| Compound | Space group | Method | Result |
|---|---|---|---|
| As2 Ni1 O1 | C2/m | DFT (r2SCAN) | ρλ product along the least favorable axis 75.8 ×10⁻¹⁶ Ω m²; spin polarization of the current 96 % |
| calcium iron silicide (CaFeSi) | Cmme | r2SCAN+rVV10 | ρλ product along the least favorable axis 985 ×10⁻¹⁶ Ω m² |